Computed values

## NaCl-type AmP
rVV10 results
magnetic moment: 3.00 μB/atom

## LaMnSbO6(11-20) slab (space group P312, No. 149), 5.1 Å thick film
vdW-DF-cx results
magnetic moment: 0.33 μB/atom

## Ta-Ru compound TaRu3, (0001) film, ~9 Å thick, outermost Ru replaced by Co
v2-sregTM results
magnetic moment: 0.52 μB/atom

## GdRhSi (space group Pnma), (110) surface, 3.7 Å film
DFT-HSE06 results
magnetic moment: 2.41 μB/atom

## Co-Pd-Ni compound Co3PdNi3 (space group I4mm, No. 107)
DFT-PBEsol results
magnetic moment: 1.03 μB/atom

## Co-Cu-Al compound CoCu6Al (space group R-3m, No. 166), (11-20)-oriented surface, 10.1 Å thick film
DFT-HSE06 results
magnetic moment: 0.23 μB/atom

## Co (space group P6/mmm)
DFT-HSE06 results
remark: doubtful: the run may have ended in a false, metastable or unconverged electronic or spin state
magnetic moment: 1.97 μB/atom
measured: Co (P63/mmc): saturation moment per atom 1.716 μB (saturation value at 0 K)

## Co-Pd-Ni compound Co4Pd2Ni (space group R3m, No. 160), (11-20)-oriented surface, 5.1 Å thick film
DFT-PBEsol results
magnetic moment: 1.22 μB/atom

## CaCuP2, (100) film, about 10 Å thick (on the ordered crystal's own axes), with La for the outermost Ca
TASK results
magnetic moment: 0.03 μB/atom

## Co-Pt-Ni compound CoPt2Ni (space group R-3m, No. 166), (11-20)-oriented surface, 8.0 Å thick film
DFT-PBEsol results
magnetic moment: 0.86 μB/atom

## MnFe3Co2SnSi (space group P-4m2)
DFT-HSE06 results
remark: doubtful: the cell isn't fully relaxed
magnetic moment: 1.97 μB/atom

## Sc-Co-In compound Sc3CoIn2 (space group P4/mmm, No. 123), (110)-oriented surface, 4.5 Å thick film
DFT-HSE06 results
magnetic moment: 0.07 μB/atom

## Ni-Ag-Cu compound NiAgCu5 (space group I4mm, No. 107), (100)-oriented surface, 3.9 Å thick film
DFT-HSE06 results
magnetic moment: 0.11 μB/atom

## U-Pt-In compound U2Pt2In (space group P4/mbm, No. 127), (100)-oriented surface, 11.5 Å thick film
PBEsol+D3(BJ)-ATM results
remark: not the ground state
magnetic moment: 0.90 μB/atom

## Fe5O8 (space group C2/m)
DFT-PBEsol results
magnetic moment: 1.08 μB/atom

## CuTa2O6 (space group Imm2)
N12 results
magnetic moment: 0.11 μB/atom

## CrPS4 (space group C2/m, No. 12)
DFT-HSE06 results
magnetic moment: 0.50 μB/atom

## cubic K2ReBr6
r2SCAN+SOC results
remark: not the ground state
magnetic moment: 0.33 μB/atom

## MnCo2 (space group Cmcm), (010) surface, 12.7 Å film
DFT-r2SCAN results
remark: doubtful
magnetic moment: 2.24 μB/atom

## TiCo2Sn (space group P4/mmm)
v2-sregTM results
magnetic moment: 0.51 μB/atom
measured: TiCo2Sn (Heusler, L2_1, Fm-3m): saturation moment per atom 0.472 μB

## Fe-Pd-Ni compound Fe6PdNi5 (space group Cmmm, No. 65), (010)-oriented surface, 5.3 Å thick film
DFT-HSE06 results
magnetic moment: 1.98 μB/atom

## thallium manganese chloride (TlMnCl3) (space group Pnma, No. 62), (001)-oriented surface, 7.2 Å thick film
r2SCAN+rVV10 results
magnetic moment: 1.00 μB/atom

## magnesium iron germanide (MgFe6Ge6) (space group P6/mmm, No. 191), (10-11)-oriented surface, 3.8 Å thick film
DFT-PBEsol results
magnetic moment: 0.66 μB/atom

## Co-Ni compound Co4Ni (space group Immm, No. 71)
DFT-HSE06 results
magnetic moment: 1.68 μB/atom

## vanadium bismuth oxide (VBiO3) (space group Pnma, No. 62)
DFT-r2SCAN results
magnetic moment: 0.40 μB/atom

## lithium barium ruthenium oxide (LiBa2RuO6) (space group Fm-3m, No. 225), (110)-oriented surface, 8.5 Å thick film
HISS results
magnetic moment: 0.10 μB/atom

## titanium manganese oxide (TiMnO4) (space group I-4m2, No. 119), (100)-oriented surface, 3.7 Å thick film
DFT-HSE06 results
magnetic moment: 0.50 μB/atom

## magnesium zinc vanadium oxide (MgZn3V2O8) (space group R-3m, No. 166)
DFT-HSE06 results
magnetic moment: 0.14 μB/atom

## calcium iridium oxide (CaIrO3) (space group R-3, No. 148), (0001)-oriented surface, 9.7 Å thick film
DFT-r2SCAN results
magnetic moment: 0.20 μB/atom

## FeZn2 (space group Cmcm), (001) surface, 6.3 Å film
HISS results
magnetic moment: 1.03 μB/atom

## Ti-Au-Al compound TiAuAl, (11-20) film, ~11 Å thick, outermost Al replaced by Ga
v2-sregTM results
magnetic moment: 0.15 μB/atom

## protactinium chloride (PaCl4), (001) film, ~8 Å thick, outermost Cl replaced by I
HISS results
magnetic moment: 0.20 μB/atom